First-principles data

Within LAK on r2SCAN geometries, an In atom (neighbours O at 2.11, 2.14, 2.32, 2.43 and 2.56 Å; H at 1.79 Å; nearest metal Ga at 3.01 Å; 1.79 Å from the defect) at interstitial H (charge -1; as H on metal; nearest metals In at 1.8 Å, Ga at 2.8 Å, In at 3.1 Å, In at 3.1 Å and Zn at 3.2 Å) in low-density amorphous InGaZnO4 (4.75 g/cm³) (remark: such values missed their lab check, which had only other elements; a learned potential made the glass; usually not the lowest form at this charge) is found to have a nuclear quadrupole interaction constant C_Q(¹¹⁵In) of 417 MHz and an asymmetry parameter η of the electric field gradient tensor of 0.80.

An In atom (bonded to 5 O; to 6 O without the defect; 3.91 Å from the defect) at interstitial H (charge -1; as a hydroxyl; nearest metals In at 2.6 Å, In at 2.7 Å, In at 2.8 Å, In at 2.9 Å and In at 2.9 Å) in In2O3 (amorphous) was studied in LAK on r2SCAN geometries (remark: such values missed their lab check, which had only other elements; a learned potential made the glass; it may ionize in a larger cell; metals trap two of the electrons, and in HSE06 such forms are almost never as stable as charge +1; includes a lasting rearrangement of the glass), where its nuclear quadrupole interaction constant C_Q(¹¹⁵In) equals 145 MHz.

Within DFT-r2SCAN, an In atom (bonded to 4 O; 3.46 Å from the defect) at an O vacancy (charge 0; the missing O was bonded to 4 In; nearest metals In at 2.0 Å, In at 2.1 Å, In at 2.3 Å, In at 2.4 Å and In at 3.5 Å) in amorphous In-Zn oxide (In:Zn = 5:1) (remark: such values missed their lab check, which had only other elements; a learned potential made the glass; it may ionize in a larger cell) is found to have a nuclear quadrupole interaction constant C_Q(¹¹⁵In) of 293 MHz and an asymmetry parameter η of the electric field gradient tensor of 0.66.

Within HSE06 on r2SCAN geometries, an In atom (bonded to 5 O; 3.94 Å from the defect) at interstitial H (charge -1; as H on metal; nearest metals In at 1.8 Å, In at 2.1 Å, Zn at 2.6 Å, Ga at 3.1 Å and In at 3.2 Å) in amorphous In-Ga-Zn oxide (In:Ga:Zn = 3:1:2) (remark: such values missed their lab check, which had only other elements; a learned potential made the glass; usually not the lowest form at this charge) is found to have a nuclear quadrupole interaction constant C_Q(¹¹⁵In) of -222 MHz.

An In atom (bonded to 5 O at 2.03 to 2.31 Å) in In-Ga-Zn oxide (amorphous, 3:1:1 metal atomic ratio) (quenched, defect-free, sample ID 1) was studied in LAK on r2SCAN geometries (remark: such values missed their lab check, which had only other elements; a learned potential made the glass), where its nuclear quadrupole interaction constant C_Q(¹¹⁵In) equals -232 MHz.

Within LAK on r2SCAN geometries, an In atom (bonded to 5 O; 3.73 Å from the defect) at an O vacancy (charge 0; the missing O was bonded to 2 Ga and 1 Zn; nearest metals Ga at 1.5 Å, Ga at 1.6 Å, Zn at 2.1 Å, Zn at 3.4 Å and Ga at 3.5 Å) in In-Ga-Zn oxide (amorphous, 1:2:1 metal atomic ratio) (remark: such values missed their lab check, which had only other elements; a learned potential made the glass) is found to have a nuclear quadrupole interaction constant C_Q(¹¹⁵In) of 230 MHz.

Within HSE06 on r2SCAN geometries, an In atom (bonded to 5 O; to 6 O without the defect; 2.35 Å from the defect) at an O vacancy holding one H (charge +1; as H on metal; the missing O was bonded to 3 In and 1 Ga; nearest metals Ga at 1.8 Å, In at 2.2 Å, In at 2.3 Å, In at 2.3 Å and In at 3.4 Å) in In-Ga-Zn oxide (amorphous, 5:1:3 metal atomic ratio) (remark: such values missed their lab check, which had only other elements; a learned potential made the glass) is found to have a nuclear quadrupole interaction constant C_Q(¹¹⁵In) of 153 MHz.

An In atom (bonded to 5 O at 2.03 to 2.39 Å) in a-In-Ga-O (cation ratio In:Ga = 2:1) (quenched, defect-free, sample ID 1) was studied in LAK on r2SCAN geometries (remark: such values missed their lab check, which had only other elements; a learned potential made the glass), where its nuclear quadrupole interaction constant C_Q(¹¹⁵In) equals -191 MHz.

An In atom (bonded to 7 O at 2.09 to 2.58 Å) in In-Ga-Zn oxide (amorphous, 10:1:1 metal atomic ratio) (quenched, defect-free, sample ID 3) was studied in DFT-r2SCAN (remark: such values missed their lab check, which had only other elements; a learned potential made the glass), where its nuclear quadrupole interaction constant C_Q(¹¹⁵In) equals -207 MHz and its asymmetry parameter η of the electric field gradient tensor equals 0.49.

Within DFT-r2SCAN, an In atom (neighbours O at 2.08, 2.11, 2.19, 2.23, 2.46 and 2.48 Å; nearest metal Ga at 3.17 Å; 2.74 Å from the defect) at interstitial H (charge +1; as a hydroxyl; nearest metals In at 2.7 Å, In at 2.8 Å, In at 2.8 Å, In at 3.0 Å and In at 3.0 Å) in a-In-Ga-O (cation ratio In:Ga = 3:1) (remark: such values missed their lab check, which had only other elements; a learned potential made the glass; includes a lasting rearrangement of the glass) is found to have a nuclear quadrupole interaction constant C_Q(¹¹⁵In) of 271 MHz and an asymmetry parameter η of the electric field gradient tensor of 0.68.

An In atom (bonded to 5 O and 1 H; to 6 O without the defect; 2.18 Å from the defect) at an O vacancy holding two H (charge 0; as two H on metals; the missing O was bonded to 2 In and 2 Ga; nearest metals Ga at 1.7 Å, Ga at 2.2 Å, In at 2.4 Å, In at 2.4 Å and Zn at 3.6 Å) in amorphous In-Ga-Zn oxide (In:Ga:Zn = 4:2:3) was studied in LAK on r2SCAN geometries (remark: such values missed their lab check, which had only other elements; a learned potential made the glass; the sign means little, as η is near 1), where its nuclear quadrupole interaction constant C_Q(¹¹⁵In) equals 134 MHz.

An In atom (bonded to 5 O; 3.84 Å from the defect) at an O vacancy holding one H (charge +1; as H on metal; the missing O was bonded to 1 In and 2 Ga; nearest metals Ga at 1.8 Å, In at 2.2 Å, Ga at 2.9 Å, Ga at 3.4 Å and Ga at 3.6 Å) in In-Ga-Zn oxide (amorphous, 2:3:1 metal atomic ratio) was studied in LAK on r2SCAN geometries (remark: such values missed their lab check, which had only other elements; a learned potential made the glass; includes a lasting rearrangement of the glass), where its nuclear quadrupole interaction constant C_Q(¹¹⁵In) equals -114 MHz.

Within HSE06 on r2SCAN geometries, an In atom (with a share of the trapped electrons; neighbours O at 2.13, 2.18, 2.22 and 2.25 Å; nearest metal Ga at 2.86 Å; 1.76 Å from the defect) at an O vacancy (charge 0; the missing O was bonded to 1 In, 1 Ga and 1 Zn; nearest metals Ga at 1.4 Å, In at 1.8 Å, Zn at 2.4 Å, Zn at 3.2 Å and Zn at 3.3 Å) in In-Ga-Zn oxide (amorphous, 1:1:2 metal atomic ratio) (remark: such values missed their lab check, which had only other elements; a learned potential made the glass) is found to have a nuclear quadrupole interaction constant C_Q(¹¹⁵In) of 355 MHz and an asymmetry parameter η of the electric field gradient tensor of 0.20.

Within HSE06 on r2SCAN geometries, an In atom (bonded to 5 O; 3.75 Å from the defect) at interstitial H (charge -1; as H on metal; nearest metals In at 1.9 Å, In at 2.0 Å, Ga at 2.8 Å, In at 3.0 Å and In at 3.1 Å) in In-Ga-Zn oxide (amorphous, 4:1:1 metal atomic ratio) (remark: such values missed their lab check, which had only other elements; a learned potential made the glass; usually not the lowest form at this charge) is found to have a nuclear quadrupole interaction constant C_Q(¹¹⁵In) of 302 MHz.

An In atom (neighbours O at 2.05, 2.14, 2.16, 2.19, 2.22 and 2.24 Å; nearest metal Ga at 2.91 Å; 3.42 Å from the defect) at an O vacancy (charge +2; the missing O was bonded to 1 In and 2 Ga; nearest metals Ga at 1.8 Å, In at 2.3 Å, Ga at 2.7 Å, Ga at 2.8 Å and In at 3.2 Å) in a-In-Ga-O (cation ratio In:Ga = 1:1) was studied in DFT-r2SCAN (remark: such values missed their lab check, which had only other elements; a learned potential made the glass; includes a lasting rearrangement of the glass), where its nuclear quadrupole interaction constant C_Q(¹¹⁵In) equals -214 MHz and its asymmetry parameter η of the electric field gradient tensor equals 0.59.

Within DFT-r2SCAN, an In atom (bonded to 6 O; to 5 O without the defect; 2.81 Å from the defect) at interstitial H (charge -1; as a hydroxyl; nearest metals In at 2.6 Å, In at 2.6 Å, In at 2.7 Å, Ga at 2.8 Å and In at 2.8 Å) in amorphous In-Ga-Zn oxide (In:Ga:Zn = 2:2:1) (remark: such values missed their lab check, which had only other elements; a learned potential made the glass; it may ionize in a larger cell; metals trap two of the electrons, and in HSE06 such forms are almost never as stable as charge +1; the sign means little, as η is near 1) is found to have a nuclear quadrupole interaction constant C_Q(¹¹⁵In) of 229 MHz and an asymmetry parameter η of the electric field gradient tensor of 0.98.

An In atom (neighbours O at 2.13, 2.22, 2.25, 2.26 and 2.31 Å; H at 1.89 Å; nearest metal Zn at 3.15 Å; 1.89 Å from the defect) at interstitial H (charge -1; as H on metal; nearest metals In at 1.9 Å, In at 2.0 Å, In at 2.2 Å, Zn at 2.9 Å and In at 3.5 Å) in In-Ga-Zn oxide (amorphous, 5:1:6 metal atomic ratio) was studied in HSE06 on r2SCAN geometries (remark: such values missed their lab check, which had only other elements; a learned potential made the glass; usually not the lowest form at this charge; includes a lasting rearrangement of the glass), where its nuclear quadrupole interaction constant C_Q(¹¹⁵In) equals -181 MHz and its asymmetry parameter η of the electric field gradient tensor equals 0.13.

Within DFT-r2SCAN, an In atom (bonded to 6 O at 2.06 to 2.43 Å) in In-Ga-Zn oxide (amorphous, 1:3:2 metal atomic ratio) (quenched, defect-free, sample ID 4) (remark: such values missed their lab check, which had only other elements; a learned potential made the glass) is found to have a nuclear quadrupole interaction constant C_Q(¹¹⁵In) of -271 MHz and an asymmetry parameter η of the electric field gradient tensor of 0.48.

An In atom (neighbours O at 2.17, 2.20, 2.21, 2.28 and 2.32 Å; H at 1.79 Å; nearest metal Zn at 2.93 Å; 1.79 Å from the defect) at interstitial H (charge -1; as H on metal; nearest metals In at 1.8 Å, Zn at 2.0 Å, In at 2.8 Å, In at 2.9 Å and Ga at 2.9 Å) in In-Ga-Zn oxide (amorphous, 2:1:1 metal atomic ratio) was studied in HSE06 on r2SCAN geometries (remark: such values missed their lab check, which had only other elements; a learned potential made the glass; usually not the lowest form at this charge), where its nuclear quadrupole interaction constant C_Q(¹¹⁵In) equals -257 MHz and its asymmetry parameter η of the electric field gradient tensor equals 0.61.

An In atom (with a share of the trapped electrons; neighbours O at 2.10, 2.27 and 2.35 Å; H at 2.28 Å; nearest metal In at 2.92 Å; 1.86 Å from the defect) at an O vacancy holding one H (charge -1; as H on metal; the missing O was bonded to 4 In; nearest metals In at 1.9 Å, In at 2.1 Å, In at 2.3 Å, In at 2.6 Å and Zn at 3.1 Å) in a-In-Zn-O (cation ratio In:Zn = 1:1) was studied in HSE06 on r2SCAN geometries (remark: such values missed their lab check, which had only other elements; a learned potential made the glass; it may ionize in a larger cell; metals trap two of the electrons, and in HSE06 such forms are almost never as stable as charge +1), where its nuclear quadrupole interaction constant C_Q(¹¹⁵In) equals -378 MHz and its asymmetry parameter η of the electric field gradient tensor equals 0.83.